Within r²SCAN on r²SCAN+rVV10 geometries, a surface O atom (bonded to Zn, and to Hf of the adsorbate; 0.6 Å above the adsorbate-free surface's top heavy atom) beside the adsorbed product of the step O-H* + Hf(NMe2)4 → O-Hf(NMe2)3* + HNMe2 on hydroxylated wurtzite ZnO(0001), with 5.6 bridging OH per nm² (coverage 0.92 per nm²) (remark: the slab has an unscreened polarization field; the product may have lower forms) is found to have a ground-state QTAIM charge of O of -1.22 e and a final-state partial charge on O from Bader analysis, including the charge of the core hole of -0.74 e.